double perovskite Cs2BiInBr6 (Fm-3m) | r2SCAN+rVV10 | effective mass of electrons 0.29 m₀
MgLiH₃ (#161) | r2SCAN meta-GGA | max. k_t² 0.4 % | d33,max 1.6 pC/N | e33,max 0.19 C/m² | largest transverse piezoelectric stress coefficient e31,f of a film clamped in plane 0.20 C/m² | maximum piezoelectric voltage constant g33 17.1 mV m/N | highest thin-film figure of merit for energy harvesting (e31,f²/ε) 0.4 GPa
orthorhombic perovskite VNaF₃ | r2SCAN+U | ΔEf -3.01 eV atom⁻¹
HgKSb (#187) | r2SCAN+rVV10 | calculated density 5.84 g/cm3 | energy relative to competing phases 23 meV atom⁻¹ | cohesive energy (E_coh) 1.91 eV atom⁻¹ | DOS(EF) 0.03 per eV per atom